First-principles data

When Fe diffusing by the vacancy mechanism in niobium(III) nitride (space group P-6m2) (substituting for N, as a complex with a vacant N site) is calculated with r2SCAN, the Q<sub>B</sub>(Fe, TS) from Bader charge analysis is -1.12 e, the local magnetic moment on Fe in the transition state is 0 Bohr magnetons, the relaxation volume at the saddle point is 11.4 Å3, the minimum Fe-N distance at the transition state is 2.07 angstrom and the minimum Fe-Nb distance at the transition state is 2.21 angstrom.
When a Fe atom (in C4FeO4; bonded to 4 C, and to O of the surface) of the adsorbed product of the step Fe(CO)5 → Fe(CO)4* + CO on hydroxylated α-Al2O3(0001), with 15.3 bridging OH per nm² (coverage 0.73 per nm²) is calculated with r2SCAN on r2SCAN+rVV10 geometries (remark: the product may have lower forms; less sure, as electrons probably drifted into a level that the hole pulls down), the Bader charge of Fe with the core hole (hole charge included) is 0.77 e and the number of electrons gained by the adsorbate on core-hole formation from Bader analysis, which overestimates the charge transfer is 0.17.